## Si3H8/Si-terminated Mo3Si(110) with an Br precoverage of 7.4 nm⁻², periodic surface cell of 1.35 square nanometres
r²SCAN+rVV10//rev-vdW-DF2 results
remark: a rough estimate, and no saddle
energy to press the molecule through the layer, relative to the gas: 0.79 eV

## TaF5 on the CH3-modified TaSi2(10-12) slab (silicon termination, initial CH3 surface density 6.5 per nm²), periodic surface cell of 1.53 square nanometres
RPBE//rev-vdW-DF2 results
remark: a rough estimate, and no saddle
energy to press the molecule through the layer, relative to the gas: 2.17 eV